DFT results

Task: estimate the optB86b-vdW on r2SCAN geometries result for Pd solute in rhodium aluminide (RhAl) (space group Pm-3m) (rich limits from the elemental reference phases or the onset of spontaneous vacancy formation, neglecting secondary compound phases) (remark: the same calculation in r2SCAN missed its lab check; this route is in doubt).
Answer: activation energy for Rh-vacancy-mediated diffusion at equilibrium under Rh-rich conditions, referenced to the most stable site 5.76 eV and activation energy for Rh-vacancy-mediated diffusion at equilibrium under Al-rich conditions, referenced to the most stable site 3.17 eV